Calculated properties

At the ωB97M-V/C-PCM//B3LYP-D4 level, the aqueous oxidation of the Ge-Si bond of GeH(SiH3)(OH)-SiH3 (a cluster model of SiGe) by H2O2 with F⁻ (3 further explicit waters, etchant at 1 mol/L, its parts already together, multistep oxidation) (remark: this method missed its lab check; ωB97M-V's barriers for Ge and SiGe are far above those from measured etch rates) shows a Gibbs energy barrier at 25 °C (largest rise from the reactants or any minimum reached first) of 89.3 kJ/mol and a log10 of the Eyring rate per bond in s⁻¹ (25 °C, 1 mol/L of preassociated etchant) of -2.9.